Relaxed structures from a DFT study of interstitial W in Zn2SnO4 (P4122)

They can include metastable forms and reference structures, such as a clean host or a free molecule. Learned potentials proposed many of the starting structures, and made any amorphous part.

A periodic cell (O160Sn40WZn80, charge +5, atomic moments summing to 1 μB), relaxed in r2SCAN:
281
Lattice="6.133 12.266 -8.6148 6.133 12.266 8.6148 12.266 -6.133 -8.6148" pbc="T T T"
O 18.369 7.713 -15.154
Zn 17.027 6.134 -15.081
O 16.822 3.224 -13.006
O 16.835 6.088 -12.988
O 16.818 9.337 -13.005
Sn 15.333 4.717 -12.924
Zn 18.397 10.896 -12.919
O 13.822 6.099 -12.838
O 19.98 9.344 -12.835
O 13.844 9.36 -12.827
Zn 16.858 7.685 -11.853
O 15.192 4.57 -10.854
Zn 13.639 0.043 -10.774
Sn 13.702 3.088 -10.765
O 12.321 4.599 -10.834
Zn 13.644 6.133 -10.763
Sn 13.776 9.198 -10.768
Sn 19.829 9.195 -10.759
O 12.336 10.728 -10.776
O 15.198 10.725 -10.841
O 18.463 10.699 -10.831
Zn 19.773 12.272 -10.758
O 12.321 1.596 -10.714
O 15.19 1.586 -10.684
O 15.187 7.697 -10.679
O 18.451 7.701 -10.708
O 12.215 7.861 -10.722
O 18.449 13.84 -10.69
O 21.337 13.833 -10.687
Zn 10.803 9.398 -10.284
Zn 10.708 4.551 -9.7
Zn 16.833 4.579 -9.697
Zn 16.891 10.671 -9.684
O 13.832 0.086 -8.686
O 13.846 2.948 -8.697
O 13.827 6.193 -8.684
O 7.74 9.029 -8.694
O 13.844 9.063 -8.704
O 7.714 12.318 -8.689
O 19.979 12.316 -8.671
O 10.77 12.504 -8.71
O 19.988 15.183 -8.696
Zn 12.218 -4.746 -8.626
O 10.706 0.06 -8.565
Zn 12.261 1.402 -8.619
Sn 15.332 1.459 -8.613
Sn 15.344 7.55 -8.595
Zn 18.4 7.501 -8.609
O 16.848 12.296 -8.566
O 13.754 12.424 -8.556
Zn 18.454 13.636 -8.596
Sn 15.45 13.71 -8.633
Sn 21.481 13.693 -8.617
O 10.683 2.924 -8.535
O 10.701 6.139 -8.528
O 16.836 6.184 -8.546
Zn 12.281 7.43 -8.513
Sn 9.175 7.476 -8.535
O 10.699 8.921 -8.45
O 16.816 9.053 -8.527
W 12.3 13.721 -8.542
O 16.821 15.226 -8.546
Zn 19.983 16.839 -7.554
Zn 13.766 -1.472 -7.529
Zn 7.695 4.544 -7.54
Zn 13.839 4.566 -7.518
Zn 7.674 10.678 -7.545
Zn 19.951 10.704 -7.546
Zn 13.802 10.594 -7.45
O 12.27 13.872 -6.661
O 15.472 13.849 -6.58
O 9.351 -4.553 -6.545
Sn 10.836 -3.065 -6.469
Zn 10.896 0.014 -6.474
O 9.345 1.577 -6.548
O 12.211 1.572 -6.515
O 15.479 1.585 -6.54
Sn 10.84 3.072 -6.469
O 6.081 7.706 -6.517
O 9.328 7.69 -6.487
O 12.221 7.713 -6.462
O 15.467 7.716 -6.534
O 18.343 7.695 -6.506
Sn 4.699 9.205 -6.459
Sn 16.97 9.194 -6.455
O 9.406 13.813 -6.533
O 18.337 13.827 -6.529
O 21.61 13.845 -6.546
Sn 16.99 15.34 -6.466
Zn 17.042 18.384 -6.503
O 9.332 -1.577 -6.389
O 12.192 -1.555 -6.389
O 9.334 4.553 -6.375
O 12.219 4.567 -6.394
O 15.489 4.567 -6.368
Zn 10.911 6.124 -6.421
Zn 17.031 6.13 -6.444
Sn 10.818 9.182 -6.419
O 6.078 10.705 -6.414
O 9.33 10.695 -6.379
O 15.459 10.689 -6.385
O 18.34 10.696 -6.4
O 12.137 10.76 -6.441
Zn 10.746 12.214 -6.357
Zn 17.041 12.257 -6.442
Sn 10.751 15.413 -6.405
O 12.188 16.812 -6.406
O 15.455 16.792 -6.396
O 18.356 16.828 -6.426
O 21.608 16.833 -6.377
Zn 7.704 1.568 -5.433
Zn 13.826 1.575 -5.386
Zn 7.665 7.698 -5.358
Zn 19.965 13.851 -5.395
Zn 19.977 19.944 -5.397
Zn 13.843 7.68 -5.338
Zn 7.64 13.826 -5.321
Zn 13.99 13.815 -5.285
Zn 6.188 -1.396 -4.394
O 10.692 -0.051 -4.358
O 10.679 3.205 -4.391
O 16.847 3.207 -4.384
O 4.594 3.304 -4.425
O 4.568 6.103 -4.36
O 16.824 9.348 -4.389
O 10.684 9.355 -4.368
O 16.804 12.218 -4.374
O 16.803 15.443 -4.408
O 10.675 15.46 -4.382
O 10.7 18.334 -4.363
O 16.846 18.261 -4.443
Sn 9.221 -1.437 -4.341
O 7.697 -0.048 -4.255
Sn 9.217 4.714 -4.32
Zn 12.29 4.747 -4.301
Sn 15.347 4.697 -4.295
Zn 6.141 4.812 -4.338
O 10.716 6.073 -4.342
O 16.855 6.072 -4.34
Sn 9.175 10.819 -4.277
Sn 15.326 10.824 -4.304
Zn 6.12 10.889 -4.304
Zn 12.247 10.885 -4.277
Zn 18.38 10.91 -4.31
O 10.681 12.217 -4.345
O 13.811 12.196 -4.277
O 19.939 12.23 -4.255
Sn 15.321 16.927 -4.323
Sn 9.176 16.994 -4.273
Zn 12.259 17.039 -4.28
Zn 18.429 16.98 -4.329
O 13.816 -0.041 -4.245
O 7.706 3.189 -4.226
O 13.856 3.205 -4.218
O 7.706 6.068 -4.23
O 13.851 6.068 -4.237
O 7.698 9.338 -4.212
O 13.826 9.355 -4.228
O 7.693 12.205 -4.248
O 13.819 15.459 -4.239
O 19.971 15.489 -4.227
O 13.853 18.336 -4.248
Zn 4.394 1.776 -3.388
Zn 16.835 19.83 -3.43
Zn 10.771 1.568 -3.271
Zn 4.568 7.727 -3.23
Zn 10.709 7.687 -3.208
Zn 16.819 7.7 -3.237
Zn 10.696 13.822 -3.182
Zn 16.846 13.815 -3.216
Zn 10.712 19.965 -3.233
O 2.952 4.538 -2.254
O 15.182 16.825 -2.253
Zn 7.674 -0.011 -2.246
Sn 7.626 3.12 -2.2
Sn 13.718 3.063 -2.15
O 6.206 4.538 -2.192
O 9.092 4.548 -2.228
O 15.214 4.548 -2.229
O 12.35 4.567 -2.213
Zn 13.662 6.137 -2.154
Zn 7.518 6.162 -2.159
Sn 13.693 9.201 -2.15
Sn 19.813 9.246 -2.17
O 6.184 10.704 -2.204
O 9.046 10.69 -2.222
O 12.323 10.705 -2.207
O 15.182 10.699 -2.238
O 18.454 10.735 -2.223
O 9.055 16.819 -2.226
O 12.313 16.811 -2.22
Zn 13.628 18.361 -2.153
O 15.347 22.862 -2.243
O 9.008 1.553 -2.063
O 6.183 7.693 -2.09
O 9.051 7.712 -2.065
O 12.327 7.699 -2.095
O 15.194 7.724 -2.07
O 18.457 7.741 -2.092
Sn 7.549 9.203 -2.141
Zn 7.497 12.262 -2.139
Zn 13.643 12.258 -2.143
O 9.046 13.839 -2.068
O 12.33 13.822 -2.11
O 15.185 13.841 -2.079
Sn 13.695 15.322 -2.148
O 12.357 19.936 -2.111
Sn 13.708 21.435 -2.133
Zn 4.576 -0.357 -1.959
O 2.96 1.56 -2.032
O 15.337 20.069 -2.033
O 6.133 1.595 -1.904
Zn 10.764 4.616 -1.09
Zn 16.837 4.563 -1.064
Zn 4.574 4.674 -1.122
Zn 10.701 10.708 -1.097
Zn 16.829 10.718 -1.085
Zn 10.701 16.849 -1.082
O 7.651 2.86 -0.078
O 1.58 2.999 -0.089
O 7.698 6.192 -0.06
O 13.834 6.194 -0.056
O 7.707 9.059 -0.071
O 13.838 9.061 -0.08
O 7.704 15.188 -0.072
O 13.834 15.179 -0.082
O 13.811 18.42 -0.082
O 16.835 6.194 0.045
Zn 6.124 7.527 0.004
Zn 12.275 7.509 -0.01
Sn 9.198 7.58 -0.001
Sn 15.329 7.569 -0.001
O 7.7 12.325 -0.042
O 10.698 12.337 0.009
O 13.825 12.331 -0.047
Zn 12.269 13.647 -0.018
Sn 9.188 13.703 0
Sn 15.337 13.692 -0.006
Zn 12.257 19.773 0.004
Sn 2.949 1.507 0.05
O 4.631 2.888 0.104
O 4.558 6.191 0.078
O 10.697 6.205 0.059
O 4.567 9.066 0.089
O 10.688 9.072 0.079
O 16.828 9.064 0.078
O 10.687 15.186 0.067
O 10.71 18.452 0.053
O 10.709 21.319 0.081
Zn 13.839 10.708 1.049
Zn 7.687 4.665 1.128
Zn 7.676 10.707 1.06
Zn 10.895 12.256 2.032
O 6.079 7.696 2.105
O 9.343 7.732 2.077
O 12.216 7.707 2.11
Sn 10.848 9.197 2.128
O 9.375 13.816 2.097
O 12.175 13.814 2.135
Sn 10.838 15.355 2.114
Zn 10.899 18.416 2.145
O 3.154 4.568 2.246
Zn 4.735 6.176 2.177
Sn 4.71 9.211 2.156
O 6.103 10.697 2.235
O 9.384 10.744 2.237
O 12.199 10.728 2.207
O 9.336 16.823 2.224
O 12.215 16.84 2.198
Zn 7.691 7.677 3.22
Zn 7.689 13.822 3.215
O 10.709 9.356 4.222
Sn 9.168 10.808 4.262
Zn 6.125 10.871 4.317
Sn 9.182 17.025 4.277
O 7.732 9.32 4.416
O 7.726 12.211 4.408
O 7.761 15.458 4.395
O 10.71 12.183 4.619
O 6.237 10.687 6.432
Zn 7.405 12.297 6.452

A periodic cell (O64Sn16WZn32, charge +6), relaxed in r2SCAN:
113
Lattice="6.133 6.133 -8.6148 6.133 -6.133 -8.6148 -6.133 6.133 -8.6148" pbc="T T T"
Zn 4.788 6.101 -23.709
O 4.499 3.174 -21.637
O 4.534 6.087 -21.642
O 7.627 3.222 -21.456
Zn 6.087 4.761 -21.526
Zn 4.61 7.63 -20.424
O 2.829 4.574 -19.536
Sn 7.53 3.045 -19.372
O 6.112 4.508 -19.446
O 2.933 1.602 -19.262
O 9.053 1.56 -19.293
O 2.912 7.642 -19.294
Zn 4.512 4.543 -18.316
O 1.37 3.214 -17.367
O 1.577 0.089 -17.288
O 7.754 2.902 -17.303
Sn 3.087 7.549 -17.254
O 1.584 9.004 -17.312
O 4.58 0.033 -17.248
O 7.662 0.019 -17.238
O 10.679 0.081 -17.182
Sn 3.11 1.389 -17.225
Zn 6.127 1.363 -17.235
Sn 9.132 1.365 -17.244
O 4.509 2.908 -17.156
W 0.026 4.508 -17.215
O 4.508 6.138 -17.174
O 1.38 6.004 -17.085
Zn 1.558 10.701 -16.172
O -0.059 4.608 -15.29
Zn 4.747 -0.083 -15.24
O -0.064 1.607 -15.186
O 3.205 1.556 -15.174
O 9.324 1.599 -15.212
Zn 1.777 5.576 -15.189
O -0.112 7.631 -15.155
O 3.091 7.633 -15.188
O 6.023 1.48 -15.127
Sn 4.728 3.035 -15.082
Zn 4.853 6.051 -15.065
Sn -1.449 9.196 -15.079
O -0.058 10.667 -15.057
O 6.154 4.492 -15.016
Sn -1.491 2.985 -14.923
O 3.351 4.562 -14.895
Zn -1.499 6.213 -14.847
Zn 1.568 1.584 -14.007
Zn 7.646 1.582 -14.047
Zn 1.471 7.83 -13.953
Zn 6.127 -1.384 -13.159
O 1.559 5.962 -13.192
O 4.513 -2.922 -13.029
Sn 2.97 -1.447 -13.019
Sn 9.191 -1.438 -13.011
O 7.656 -0.095 -12.987
O 4.634 3.207 -13.001
O 7.622 -2.903 -12.938
O 1.519 -0.046 -12.927
O -1.5 3.22 -12.922
Zn 6.179 4.758 -12.937
O -1.519 6.031 -12.872
O 4.616 6.082 -12.922
O 1.611 3.214 -12.818
O 7.763 3.176 -12.832
Sn -3.06 4.696 -12.842
Sn 3.168 4.676 -12.823
Zn 0.003 4.724 -12.714
O 4.582 -0.185 -12.614
Zn 4.639 1.683 -11.876
Zn -1.524 7.705 -11.807
Zn 7.626 0.083 -11.015
Sn 7.62 -3.141 -10.94
O 2.778 -1.567 -10.944
Zn 1.288 -0.066 -10.791
Sn 1.462 2.994 -10.76
Sn 7.577 3.066 -10.773
O -3.207 4.531 -10.8
O 6.19 4.538 -10.795
O 2.905 4.564 -10.803
O 6.193 -4.519 -10.663
O 0.075 1.514 -10.692
O 3.02 1.51 -10.659
O 6.245 1.501 -10.692
O 0.108 4.515 -10.744
Zn 1.373 6.069 -10.655
O 0.097 7.628 -10.723
Zn 4.384 -0.621 -10.629
O 6.222 -1.523 -10.535
Zn -1.539 4.51 -9.67
Zn 4.572 4.558 -9.685
O 4.778 -0.129 -8.748
O 1.624 0.001 -8.671
O 1.582 2.863 -8.701
Zn 6.125 -4.886 -8.621
Zn 0 1.303 -8.616
Sn 3.044 1.411 -8.598
Zn 6.131 1.57 -8.619
O 4.803 -2.911 -8.474
O -1.59 2.87 -8.527
O 4.545 2.868 -8.54
Zn 1.535 4.505 -7.573
Zn 1.621 -1.595 -7.533
O 3.217 1.508 -6.558
O -0.084 1.509 -6.539
Sn -1.473 2.985 -6.466
O -0.118 4.508 -6.501
O 3.204 4.531 -6.439
O -2.91 4.566 -6.427
O 3.309 -1.563 -6.32
Zn 1.52 1.5 -5.427
O 1.599 -0.045 -4.214
Zn -1.572 1.579 -3.226
Zn 1.348 -0.028 -2.145

A periodic cell (O64Sn16WZn32, charge +6), relaxed in HSE06:
113
Lattice="6.133 6.133 -8.6148 6.133 -6.133 -8.6148 -6.133 6.133 -8.6148" pbc="T T T"
Zn 4.784 6.141 -23.714
O 4.57 3.311 -21.688
O 4.549 6.056 -21.668
Zn 6.141 4.765 -21.584
O 7.678 3.207 -21.404
Zn 4.562 7.604 -20.606
O 2.936 4.553 -19.486
Sn 7.558 3.153 -19.387
O 6.179 4.589 -19.415
O 2.999 1.545 -19.222
O 8.968 1.598 -19.216
O 3.059 7.835 -19.232
O 6.193 1.572 -19.036
Zn 4.555 4.668 -18.327
O 1.642 0.094 -17.267
O 4.736 0.275 -17.284
O 7.535 2.866 -17.257
O 1.609 3.009 -17.313
O 1.537 6.211 -17.302
O 1.598 9.055 -17.292
O 10.692 0.083 -17.187
Zn 0.03 1.378 -17.203
Sn 9.331 1.512 -17.231
Sn 2.986 1.553 -17.158
O 7.566 0.185 -17.064
W 6.212 1.39 -17.108
O 4.692 2.871 -17.079
O 4.539 6.163 -17.095
Sn 3.033 7.521 -17.136
Zn 1.52 4.653 -16.133
O 6.121 1.63 -15.252
O 9.323 1.649 -15.205
Zn -1.396 6.16 -15.18
O -0.052 1.617 -15.145
O 3.287 1.577 -15.145
Sn -1.417 3.11 -15.081
O -0.12 7.718 -15.115
O 3.18 7.715 -15.09
Sn -1.443 9.247 -15.139
O -0.068 10.72 -15.059
O 9.302 -1.565 -15.002
O 5.971 -1.495 -14.985
Sn 4.638 3.169 -14.996
O -0.099 4.629 -15.009
O 3.161 4.564 -14.96
O 6.061 4.568 -14.951
Zn 4.742 6.184 -14.996
O 3.18 -1.55 -14.931
Zn 4.575 -0.024 -14.887
Zn 1.504 7.725 -14.015
Zn 1.511 1.574 -13.927
Zn 7.835 1.572 -13.884
O 4.519 -2.894 -12.952
O -1.58 3.231 -13.025
O 4.535 3.218 -12.973
Zn 0.041 4.739 -12.993
Sn 3.032 -1.422 -12.856
Zn 6.092 -1.351 -12.875
Sn 9.17 -1.407 -12.945
O 4.52 -0.037 -12.895
O 7.688 -0.047 -12.854
Sn 3.062 4.723 -12.904
O 1.551 6.09 -12.878
O 4.555 6.073 -12.91
O 7.778 -2.963 -12.799
O 1.54 -0.041 -12.813
O 1.574 3.248 -12.794
O 7.722 3.202 -12.789
Zn 6.121 4.77 -12.846
O -1.591 6.06 -12.671
Zn -1.995 7.881 -12.204
Zn 4.57 1.578 -11.767
O -3.043 4.501 -10.854
Zn 1.52 6.176 -10.912
Sn 7.552 -3.015 -10.758
O 2.9 -1.578 -10.801
O 6.195 -1.547 -10.832
O 0.047 4.646 -10.766
O 2.9 4.63 -10.82
O 6.257 4.576 -10.778
O 6.206 -4.519 -10.66
Zn 7.491 0.008 -10.748
Zn 1.33 0.064 -10.748
O 2.872 1.602 -10.66
O 6.231 1.587 -10.711
O -0.063 1.775 -10.69
Sn 1.48 3.115 -10.736
Sn 7.591 3.065 -10.716
Zn -1.564 5.875 -10.632
Zn -1.469 3.35 -10.215
Zn 4.589 -1.483 -9.71
Zn 4.604 4.572 -9.688
O 1.535 0.094 -8.668
O 1.554 2.942 -8.686
O 4.54 0.114 -8.595
Zn 6.115 1.423 -8.625
Sn 3.043 1.457 -8.601
O 4.518 2.944 -8.554
O 4.548 -3.126 -8.523
Zn -0.017 1.352 -8.499
O -1.585 2.815 -8.406
Zn -4.564 4.565 -7.538
Zn 1.526 -1.416 -7.445
Zn 1.488 4.375 -7.359
O 3.21 1.588 -6.526
O 3.217 -1.521 -6.366
O -0.084 1.607 -6.431
Sn -1.485 3.074 -6.386
Zn 1.538 1.543 -5.368
Sn 3.027 -1.463 -4.338
O 1.599 -0.058 -4.188
Zn -1.516 1.59 -3.234
Zn 1.321 0.038 -2.125

A periodic cell (O64Sn16WZn32, charge +5, net moment 1 μB), relaxed in HSE06:
113
Lattice="6.133 6.133 -8.6148 6.133 -6.133 -8.6148 -6.133 6.133 -8.6148" pbc="T T T"
Zn 4.789 6.132 -23.721
O 4.562 3.291 -21.671
O 4.553 6.034 -21.671
Zn 6.144 4.754 -21.579
O 7.688 3.222 -21.413
Zn 4.559 7.587 -20.627
O 2.934 4.563 -19.496
Sn 7.604 3.158 -19.388
O 6.196 4.584 -19.412
O 2.947 1.594 -19.238
O 8.988 1.602 -19.249
O 3.062 7.822 -19.232
O 6.127 1.647 -19.092
Zn 4.557 4.666 -18.33
O 1.589 0.091 -17.279
O 4.636 0.283 -17.305
O 7.64 2.901 -17.276
O 1.574 3.004 -17.309
O 1.534 6.202 -17.296
O 1.592 9.042 -17.294
O 10.692 0.086 -17.182
Zn -0.003 1.41 -17.214
Sn 2.957 1.533 -17.164
Sn 9.287 1.491 -17.216
O 7.609 0.214 -17.141
W 6.152 1.495 -17.14
O 4.617 2.912 -17.089
O 4.541 6.162 -17.095
Sn 3.03 7.512 -17.129
Zn 1.558 10.699 -16.164
Zn 1.509 4.637 -16.128
O 6.12 1.642 -15.263
O 9.34 1.642 -15.169
Zn -1.399 6.152 -15.183
O -0.053 1.615 -15.129
O 3.262 1.584 -15.136
Sn -1.423 3.101 -15.066
O -0.113 7.702 -15.097
O 3.183 7.715 -15.086
Sn -1.448 9.226 -15.117
O -0.07 10.7 -15.055
O 3.184 -1.551 -14.958
O 5.985 -1.496 -15.018
Zn 4.601 -0.025 -14.965
Sn 4.614 3.164 -14.997
O -0.103 4.625 -14.987
O 6.052 4.556 -14.967
Zn 4.751 6.18 -14.991
O 3.147 4.576 -14.944
Zn 1.514 7.717 -13.992
Zn 1.521 1.582 -13.934
Zn 7.817 1.581 -13.905
O 4.52 -2.885 -12.971
Sn 9.161 -1.419 -12.959
O -1.582 3.234 -13.004
O 4.53 3.222 -12.972
Zn 0.034 4.763 -12.964
Sn 3.043 -1.403 -12.888
Zn 6.104 -1.35 -12.899
O 4.535 -0.027 -12.944
O 7.695 -0.037 -12.861
Sn 3.057 4.737 -12.886
Zn 6.122 4.758 -12.859
O 4.558 6.074 -12.913
O 7.728 -2.925 -12.818
O 1.543 -0.038 -12.823
O 7.724 3.21 -12.791
O 1.576 3.252 -12.789
O 1.548 6.102 -12.819
O -1.578 6.06 -12.582
Zn -1.747 7.917 -11.983
Zn 4.577 1.567 -11.787
Sn 7.553 -3.019 -10.769
O 2.927 -1.554 -10.828
O 6.195 -1.544 -10.835
Zn 7.497 0 -10.755
Zn 1.341 0.054 -10.752
O -3.058 4.468 -10.842
O 2.914 4.61 -10.809
O 6.249 4.567 -10.78
Zn 1.521 6.157 -10.811
O 6.185 -4.507 -10.679
O 2.884 1.589 -10.663
O 6.231 1.578 -10.716
O -0.056 1.748 -10.701
Sn 1.487 3.096 -10.738
Sn 7.588 3.058 -10.722
O 0.054 4.607 -10.747
Zn -1.574 5.787 -10.544
Zn -1.468 3.287 -10.241
Zn 4.597 -1.505 -9.703
Zn 4.611 4.574 -9.67
O 1.542 0.088 -8.667
O 1.563 2.942 -8.689
O 4.544 0.105 -8.596
Zn 6.115 1.418 -8.623
Sn 3.046 1.454 -8.599
O 4.544 -3.145 -8.51
Zn -0.006 1.343 -8.488
O 4.531 2.932 -8.542
O -1.583 2.8 -8.415
Zn 1.534 -1.453 -7.465
Zn 1.497 4.499 -7.457
O 3.215 1.57 -6.529
O -0.076 1.599 -6.427
Sn -1.466 3.076 -6.4
O 3.17 4.554 -6.396
O 3.223 -1.512 -6.347
Zn 1.559 1.559 -5.352
Sn 3.035 -1.44 -4.318
O 1.584 -0.062 -4.189
Zn -1.547 1.599 -3.233
Zn 1.288 0.051 -2.137

A periodic cell (O64Sn16WZn32, charge +4, net moment 2 μB), relaxed in HSE06 with forces of up to 0.22 eV/Å left:
113
Lattice="6.133 6.133 -8.6148 6.133 -6.133 -8.6148 -6.133 6.133 -8.6148" pbc="T T T"
Zn 4.815 6.107 -23.696
O 4.554 3.175 -21.603
O 4.59 5.983 -21.625
Sn 3.069 4.662 -21.518
Zn 6.165 4.705 -21.547
O 7.748 3.213 -21.442
Zn 4.645 7.535 -20.6
O 2.921 4.577 -19.465
Sn 7.634 3.122 -19.413
O 6.225 4.559 -19.409
O 9.05 1.613 -19.256
O 3.091 7.913 -19.29
O 2.923 1.621 -19.246
O 6.212 1.605 -19.208
Zn 4.57 4.653 -18.329
O 1.571 0.083 -17.254
O 7.675 2.913 -17.28
O 1.557 2.979 -17.296
O 1.577 6.228 -17.323
O 1.586 9.072 -17.346
O 7.652 0.141 -17.232
O 10.694 0.056 -17.155
O 4.647 0.305 -17.166
Zn -0.011 1.399 -17.212
Sn 9.271 1.449 -17.209
Sn 2.964 1.504 -17.19
W 6.131 1.577 -17.169
O 4.547 6.242 -17.166
Sn 3.043 7.588 -17.224
O 4.562 2.956 -17.098
Zn 1.51 4.635 -16.156
Zn 1.563 10.699 -16.162
O 9.339 1.596 -15.154
O 6.083 1.689 -15.18
O 3.192 7.768 -15.175
O -0.076 1.59 -15.093
O 3.216 1.614 -15.135
Zn -1.393 6.148 -15.081
Zn 4.729 6.188 -15.056
O -0.055 7.685 -15.127
Sn -1.404 9.176 -15.055
O 9.401 -1.583 -14.951
O 3.231 -1.527 -14.968
Sn -1.446 3.073 -15.045
Sn 4.611 3.174 -14.999
O -0.097 4.572 -15.023
O 3.145 4.611 -14.955
O 6.021 4.609 -15.009
O -0.034 10.664 -15.01
Zn 4.645 0.084 -14.931
Zn 1.526 1.591 -13.951
Zn 1.545 7.705 -14.006
Zn 7.749 1.571 -13.939
O 4.597 -2.853 -13.004
O 4.502 3.242 -12.971
Zn 0.002 4.795 -12.994
O 4.519 6.122 -12.965
Sn 3.069 -1.397 -12.898
O 7.709 -0.079 -12.875
O 4.59 -0.04 -12.948
O -1.591 3.234 -12.934
O 7.673 3.227 -12.857
Sn 3.042 4.752 -12.893
Zn 6.098 4.822 -12.896
O -1.579 6.053 -12.948
O 7.673 -2.888 -12.831
Zn 6.123 -1.362 -12.812
O 1.576 -0.041 -12.832
O 1.533 3.276 -12.793
O 1.528 6.104 -12.818
Zn 4.582 1.592 -11.803
Zn -1.612 7.672 -11.84
O -3.267 4.571 -10.921
Sn 7.561 -3.051 -10.755
O 2.953 -1.561 -10.842
O 6.197 -1.566 -10.779
Zn 1.372 0.028 -10.752
Zn 7.489 -0.015 -10.757
Sn 1.493 3.072 -10.753
Sn 7.52 3.097 -10.793
O 2.895 4.61 -10.827
O 6.176 4.594 -10.823
Zn 1.458 6.169 -10.793
O 6.199 -4.54 -10.683
O 2.927 1.596 -10.657
O 6.233 1.565 -10.732
O 0.023 1.661 -10.709
Zn -1.697 3.49 -10.576
O 0.028 4.529 -10.588
Zn 4.592 4.571 -9.673
Zn 4.59 -1.53 -9.646
O 1.567 0.096 -8.668
O 1.594 2.966 -8.687
Zn -0.534 4.745 -8.713
O 4.563 0.091 -8.55
Zn 0.008 1.37 -8.574
Zn 6.129 1.406 -8.615
Sn 3.079 1.452 -8.589
O 4.546 -3.189 -8.498
O 4.552 2.937 -8.508
O -1.565 2.981 -8.542
Zn 1.529 -1.466 -7.481
Zn 1.754 4.545 -7.464
O -0.138 4.645 -6.733
O -0.086 1.629 -6.506
O 3.202 1.597 -6.537
O 3.192 -1.584 -6.374
Sn -1.467 3.079 -6.42
Zn 1.548 1.593 -5.383
Sn 2.997 -1.385 -4.354
O 1.535 -0.015 -4.255
Zn -1.525 1.594 -3.214
Zn 1.373 0.023 -2.138

A periodic cell (O64Sn16WZn32, charge +3, net moment 1 μB), relaxed in HSE06 with forces of up to 0.18 eV/Å left:
113
Lattice="6.133 6.133 -8.6148 6.133 -6.133 -8.6148 -6.133 6.133 -8.6148" pbc="T T T"
Zn 4.818 6.107 -23.696
O 4.553 3.175 -21.603
O 4.592 5.983 -21.628
Sn 3.07 4.664 -21.52
Zn 6.165 4.704 -21.547
O 7.747 3.212 -21.439
Zn 4.645 7.535 -20.596
O 2.922 4.577 -19.465
Sn 7.631 3.117 -19.406
O 6.224 4.559 -19.413
O 9.057 1.612 -19.263
O 3.086 7.909 -19.291
O 2.92 1.621 -19.249
O 6.208 1.6 -19.211
Zn 4.572 4.649 -18.328
O 1.565 0.081 -17.255
O 7.674 2.912 -17.279
O 1.554 2.983 -17.296
O 1.573 6.228 -17.323
O 1.583 9.072 -17.346
O 7.652 0.144 -17.234
O 10.7 0.056 -17.155
O 4.64 0.303 -17.162
Sn 2.962 1.503 -17.19
Sn 9.27 1.451 -17.209
W 6.128 1.579 -17.169
O 4.548 6.24 -17.167
Sn 3.043 7.588 -17.223
O 4.559 2.957 -17.098
Zn 1.509 4.636 -16.155
Zn 1.564 10.698 -16.161
O 9.343 1.592 -15.151
O 6.087 1.687 -15.178
O 3.192 7.765 -15.173
O -0.073 1.589 -15.095
O 3.21 1.616 -15.129
Zn -1.394 6.147 -15.079
Zn 4.73 6.188 -15.058
O -0.053 7.683 -15.127
Sn -1.402 9.175 -15.055
O 9.403 -1.585 -14.952
O 3.229 -1.526 -14.968
Sn -1.446 3.073 -15.042
Sn 4.617 3.172 -15.001
O -0.097 4.574 -15.019
O 3.145 4.611 -14.96
O 6.024 4.613 -15.007
O -0.032 10.664 -15.008
Zn 4.643 0.086 -14.934
Zn 1.546 7.706 -14.004
Zn 1.525 1.592 -13.947
Zn 7.75 1.571 -13.942
O 4.595 -2.851 -13.003
O 4.505 3.244 -12.969
Zn 0.001 4.795 -12.987
O 4.523 6.124 -12.969
Sn 3.067 -1.394 -12.898
O 7.71 -0.078 -12.873
O 4.591 -0.038 -12.948
O -1.592 3.236 -12.932
O 7.673 3.228 -12.857
Sn 3.046 4.755 -12.897
Zn 6.098 4.82 -12.898
O -1.58 6.056 -12.949
O 7.674 -2.888 -12.832
Zn 6.123 -1.359 -12.817
O 1.571 -0.04 -12.831
O 1.537 3.278 -12.795
O 1.528 6.105 -12.817
Zn 4.58 1.594 -11.805
Zn -1.613 7.673 -11.838
O -3.269 4.573 -10.92
Sn 7.561 -3.051 -10.756
O 2.953 -1.563 -10.84
O 6.196 -1.564 -10.783
Zn 1.371 0.027 -10.751
Zn 7.492 -0.013 -10.758
Sn 1.493 3.07 -10.753
Sn 7.518 3.096 -10.793
O 2.899 4.611 -10.827
O 6.174 4.596 -10.825
Zn 1.459 6.171 -10.79
O 6.197 -4.54 -10.684
O 2.93 1.593 -10.658
O 6.229 1.563 -10.73
O 0.026 1.654 -10.707
Zn -1.696 3.491 -10.576
O 0.031 4.53 -10.597
Zn 4.591 4.569 -9.672
Zn 4.589 -1.531 -9.647
O 1.567 0.092 -8.668
O 1.596 2.963 -8.687
Zn -0.531 4.748 -8.716
Zn 6.122 -4.732 -8.598
Zn 0.009 1.369 -8.576
Sn 3.079 1.448 -8.588
Zn 6.128 1.406 -8.616
O 4.55 -3.188 -8.497
O 4.565 0.089 -8.548
O 4.553 2.935 -8.508
O -1.565 2.982 -8.543
Zn 1.528 -1.47 -7.482
Zn 1.749 4.548 -7.464
O -0.138 4.646 -6.725
O -0.083 1.625 -6.508
O 3.203 1.597 -6.535
O 3.19 -1.582 -6.375
Sn -1.465 3.079 -6.421
Zn 1.548 1.594 -5.384
Sn 2.996 -1.383 -4.354
O 1.532 -0.013 -4.254
Zn -1.526 1.596 -3.218
Zn 1.372 0.024 -2.137
